Calculated properties

According to rev-vdW-DF2, the reaction SiH2Cl* → SiH2* + Cl* on Ru/Si-terminated CsCl-type RuSi(110) (remark: not checked against measurements) has a surface reaction energy ΔE, each adsorbate in its own cell of 0.65 eV.
At the rev-vdW-DF2//r2SCAN+rVV10 level, the reaction HexSH → C6H13* + S* + H* (in which further bonds part too; HexSH = hexanethiol) on bare Mo(110) slab (lateral cell area: 1.12 nm²) (remark: not checked against measurements; other bonds change too) shows an energy of the adsorbed products relative to the separated reactants of -4.80 eV.
According to HSE06-D3(BJ)//r2SCAN+rVV10 with a ωB97M-V cluster correction, the reaction Cl* + H* → HCl(g) (recombinative desorption) with one atom from each of two neighbouring top atoms that aren't dimerised (GeH-Cl and GeH-H) on otherwise H-covered Si(001)-2×1, with its top three layers of Ge (2.36 nm² slab cell) (remark: not checked against measurements) has a reaction energy including product desorption of 0.54 eV, a ΔE(ads. products), pre-desorption reaction energy of 0.39 eV and a product desorption energy of 0.15 eV.
At the r2SCAN+rVV10//rev-vdW-DF2 level, SiHBr₃(ads) → SiHBr₂(ads) + Br(ads) on Si-terminated Mo₃Si(110) (remark: not checked against measurements) shows a surface reaction energy ΔE, each adsorbate in its own cell of -1.24 eV.
According to rev-vdW-DF2//r2SCAN+rVV10, the ligand transfer O* + SOCl2 → O-SOCl* + Cl*, which hands Cl to a top Hf atom (originally bonded to 6 O) on clean monoclinic HfO₂(-111) surface (lateral cell area of 1.31 nm²) (remark: not checked against measurements; the ligand ends on another atom) has a ΔE_rxn (separated reactants → product) of -2.66 eV.
At the rev-vdW-DF2//r2SCAN+rVV10 level, the reaction OctPO3H2 → C8H18O3P* + H* (by O-H scission; OctPO3H2 = octylphosphonic acid) on bare W(110) slab (lateral cell area: 1.48 nm²) (remark: not checked against measurements) shows an energy of the adsorbed products relative to the separated reactants of -3.67 eV.
At the RPBE//rev-vdW-DF2 level, the reaction Al(iPr-amd)I* → AlI* + iPr-amd* on Al/Ni-terminated NiAl(110) (iPr-amd: N,N'-diisopropylacetamidinate) (remark: this method puts whole depositions too far uphill; a bond is so stretched that an adsorbate may be little more than its pieces) shows a surface reaction energy ΔE, each adsorbate in its own cell of 0.99 eV.
According to RPBE//r2SCAN+rVV10, the reaction O-H* + O-ZnMe* → (O)2Zn* + CH4 (later ligand exchange; following O-H* + ZnMe2 → O-ZnMe* + CH4; the grafted Zn is bonded to one O of the surface) on amorphous SiO₂ with a surface OH concentration of 4.1 per nm² (1.45 nm² slab cell) (remark: not checked against measurements; may be largely strain; one patch of a glass that a learned potential made) has a reaction energy including product desorption of -0.23 eV, a ΔE(ads. products), pre-desorption reaction energy of 0.01 eV and a product desorption energy of -0.24 eV.